First-principles data

Cu₂MoO₄ [Fddd, no. 70], V_O by DD-RSH-CAM → trap level E_t − E_v (2+/+) 0.79 eV, trap depth E_c − E_t (2+/+) 2.75 eV, trap level E_t − E_v (+/0) 1.34 eV, trap depth E_c − E_t (+/0) 2.21 eV, trap level E_t − E_v (0/-) 2.35 eV, trap depth E_c − E_t (0/-) 1.19 eV
CuNi2O4 [Fd-3m] by HSE06 → max. abs. magnetic moment per Ni atom (within atomic spheres) 1.01 Bohr magnetons, max. abs. magnetic moment per Cu atom (within atomic spheres) 0.77 Bohr magnetons
Au2SeCl6 [C2/c] by r2SCAN+rVV10 → principal EFG component V_zz at the Au site -29.9 ×10²¹ V/m², Au-site field-gradient asymmetry parameter 0.20, magnitude of e²qQ/h at the Au site 395 MHz, highest nuclear quadrupole resonance frequency of gold 199 MHz
Zr₅Cr [P4/mmm, no. 123] by r2SCAN + spin-orbit coupling → magnetic anisotropy energy (MAE) 0.18 meV per magnetic atom
Sr6NiGa [Amm2] by r2SCAN → magnitude of e²qQ/h at the Ga site 28.4 MHz, highest nuclear quadrupole resonance frequency of gallium 14.9 MHz
AuGaBi3 [Ima2] by r2SCAN+rVV10 → principal EFG component V_zz at the Au site 16.7 ×10²¹ V/m², Au-site field-gradient asymmetry parameter 0.37, magnitude of e²qQ/h at the Au site 221 MHz, highest nuclear quadrupole resonance frequency of gold 113 MHz
Ba7TeSe5 [Cmcm] by r2SCAN+rVV10 → shortest Ba–Se bond length 3.18 Å, shortest Ba–Te bond length 3.53 Å
BaCu₅AuP₂ [P4/mmm, no. 123] by r2SCAN → magnitude of e²qQ/h at the Au site 63.2 MHz, highest nuclear quadrupole resonance frequency of gold 31.6 MHz
Ca₃Pt₆Si₂ [Im3̄m, no. 229] by r2SCAN → electron occupation of the 5d subshell per platinum atom 9.1, DOS-weighted average of E − E_F over occupied Pt 5d states -3.72 eV, electron occupation of the 3p subshell per silicon atom 3.0, DOS-weighted average of E − E_F over occupied Si 3p states -4.63 eV
AgCuIn₂Se₄ [I4̄2m, no. 121], hole carriers by HSE06 + spin-orbit coupling → largest ratio of power factor to scattering time at 300 K 9.3 ×10¹⁰ W/(m K² s), largest ratio of power factor to scattering time at 600 K 32 ×10¹⁰ W/(m K² s), largest ratio of power factor to scattering time at 900 K 59 ×10¹⁰ W/(m K² s)
BaAl₂GeS₆ [P1, no. 1] by r2SCAN → square root of the a-axis mean-square displacement of Ge at 298 K 0.093 Å, b-axis RMS displacement of Ge at 298 K 0.096 Å, √⟨u_c²⟩ of Ge at 298 K 0.102 Å, square root of the a-axis mean-square displacement of S at 298 K 0.112 Å, b-axis RMS displacement of S at 298 K 0.109 Å, √⟨u_c²⟩ of S at 298 K 0.109 Å
CrCo₅As [P4/mmm, no. 123] by r2SCAN + spin-orbit coupling → magnetocrystalline anisotropy constant -1.08 MJ/m³, magnetic anisotropy energy (MAE) -0.094 meV per magnetic atom
BaGdO3 [R-3c] by r2SCAN → spin-wave stiffness coefficient 247 meV Å², exchange stiffness A 7.1 pJ/m
GdCuW₂O₈ [P1̄, no. 2] by r2SCAN + spin-orbit coupling → magnetocrystalline anisotropy constant 0.18 MJ/m³, magnetic anisotropy energy (MAE) 0.17 meV per magnetic atom
Pa3̄ platinum diphosphide (100)/P4̄3m copper niobium sulfide (100) interface by r2SCAN+rVV10 → work of separation W_sep 0.71 J/m2, interface dipole potential step ΔV 0.00 eV
CuBSe₂ [C2/m, no. 12], 600 K by r2SCAN → wavenumber below which vibrational modes carry 90% of the heat current 193 cm-1
Ba₃Pt [Cmmm, no. 65] by r2SCAN+rVV10 → density of states at the Fermi level 0.73 per eV per atom, bare linear specific-heat coefficient γ_b 6.88 mJ/(mol K²)
film of I4/mmm bismuth oxytelluride (112) on P4₂/nmc zirconia(001) by r2SCAN+rVV10 with HSE06 band edges → CBM of Bi₂O₂Te relative to ZrO₂ -1.83 eV
La₆AuZn₂ [Fmmm, no. 69] by r2SCAN → principal EFG component V_zz at the Au site -6.25 ×10²¹ V/m², Au-site field-gradient asymmetry parameter 0.77, magnitude of e²qQ/h at the Au site 82.6 MHz, highest nuclear quadrupole resonance frequency of gold 45.2 MHz
La₂Ir₂O₇ [Fd3̄m, no. 227] by r2SCAN → principal EFG component V_zz at the Ir site -12.1 ×10²¹ V/m², Ir-site field-gradient asymmetry parameter 0.11
Ag2HgSI2 [Cmc21] by r2SCAN+rVV10 → principal EFG component V_zz at the Hg site -62.5 ×10²¹ V/m², Hg-site field-gradient asymmetry parameter 0.01, magnitude of e²qQ/h at the Hg site 585 MHz, highest nuclear quadrupole resonance frequency of mercury 293 MHz
V2Co2Zn [P4/mbm] by r2SCAN → total energy of the lowest non-AM ordering minus that of the lowest AM ordering 5.8 meV per magnetic atom
FePd₆Cu₂ [C2/m, no. 12] by r2SCAN + spin-orbit coupling → magnetocrystalline anisotropy constant 0.070 MJ/m³, magnetic anisotropy energy (MAE) 0.055 meV per magnetic atom
Ir₂HfIn [I4/mmm, no. 139] by r2SCAN → magnitude of e²qQ/h at the Hf site 410 MHz, highest nuclear quadrupole resonance frequency of hafnium 87.8 MHz